{"compound": "am-Al2O3 with a surface OH concentration of 7.2 per nm²", "system": "surface Al atom (bonded to 5 O, and to N of the adsorbate; 1.8 Å below the adsorbate-free surface's top heavy atom) beside intact adsorbed SiH(NMe2)3, surface coverage 0.90 nm⁻²", "method": "HSE06 ΔSCF on r2SCAN+rVV10 geometries", "remark": "its lab check passed, but had no case like this; one small patch, and a learned potential made the glass; the surface is metastable, as it has a lower form; its calibration, in a metal, may not carry over", "BE(Al 2p3/2) relative to E_vac of the surface prior to adsorption (single-line experimental calibration) [eV]": 79.83}